Q: What does DFT (r2SCAN) give for Cu<sub>16</sub>Ga<sub>15</sub>RuSe<sub>24</sub>S<sub>8</sub> (P1, No. 1)?
A: The ρ is 5.36 g/cm3, the E<sub>compound</sub> − E<sub>competing</sub> phases is 30 meV per atom, the atomisation energy per atom is 3.62 eV atom⁻¹ and the N(E<sub>F</sub>) is 0.00 per eV per atom.